First-principles data

When a substitutional Cu impurity at the Hf site (CuHf) in baddeleyite-type HfO2 (M_tot = 2 μ_B at q = -1, M_tot = 1 μ_B at q = -2, metastable state at q = -2) is calculated with HSE (remark: the spin is unsure; the host also self-traps holes; such barriers missed their lab check, and real ones can be far lower), the classical barrier for hole capture at charge state -2 (configuration-coordinate diagram) is 0.21 eV and the activation barrier for capture of a hole at charge -2, Marcus model is 0.15 eV.

When a substitutional Ca impurity at the Si site (CaSi) in 4H-CSi [P63mc] (k configuration on the Si sublattice, M(q = -1) = 1 μ_B, M(q = -2) = 0 μ_B) is calculated with HSE (remark: such barriers missed their lab check, and real ones can be far lower), the classical e⁻ capture barrier (CCD curve crossing, q_initial = -1) is 0.72 eV, the nonradiative electron capture barrier in the Marcus approximation, charge state -1 before capture is 0.78 eV and the activation barrier for capture of a hole at charge -2, Marcus model is 0.74 eV.

We ran HISS on interstitial Fe in α-quartz SiO2 [P3221] (net spin 4 μB at charge 0 and 3 μB at charge -1) (remark: the carrier changes its orbital on the way; one vibration describes it poorly; from an extrapolated curve; such barriers missed their lab check, and real ones can be far lower) and found that its classical e⁻ capture barrier (CCD curve crossing, q_initial = 0) is 0.00 eV.

We ran DD-r2SCAN on interstitial O in beta-Si3N4 [P63/m] (net spin 1 μB at charge -1 and 0 μB at charge -2) (remark: one charge is never the lowest (negative U); the carrier changes its orbital on the way; one vibration describes it poorly; from an extrapolated curve; such barriers missed their lab check, and real ones can be far lower) and found that its classical barrier for hole capture at charge state -2 (configuration-coordinate diagram) is 0.05 eV.